Calculated properties

Calculations on the Ag_Zn–Si_Zn pair in ZnO (charge +2, spin 1/2, about C1 symmetry, nucleus: Zn with 4 O at 1.96 to 2.02 Å, 2.95 Å from the atom with the most spin) with r2SCAN on HSE06 geometries yield a quadrupole coupling eQVzz/h of ⁶⁷Zn of 9.44 MHz and a net spin on the atom (in its Voronoi cell) of 0.009 electrons.